{"compound": "β-Si3N4(10-10) with 4.5 NH2/nm² and 4.5 NH/nm²", "system": "band of the bend of NH bonded to two Si (5 modes per cell) at the reacting site before the step N-H* + HfCl4 → N-HfCl3* + HCl, supercell cross-section 1.3 nm²", "method": "r2SCAN+rVV10", "remark": "such values missed their lab check in r2SCAN+rVV10", "harmonic wavenumber (intensity-weighted mean) [cm-1]": 1168, "harmonic wavenumber with D in place of H [cm-1]": 973}
{"compound": "bare ruthenium (0001) substrate", "system": "gain peak (mostly the umbrella of CH3 bonded to N) in the infrared difference spectrum (after less before, reacting groups only, field normal to the surface, 20 cm-1 line width) of the step Ti(NMe2)4 → Ti(NMe2)3* + NMe2*, supercell cross-section 1.0 nm²", "method": "r2SCAN+rVV10", "remark": "such values missed their lab check in r2SCAN+rVV10; the product may have lower forms", "harmonic wavenumber [cm-1]": 1436}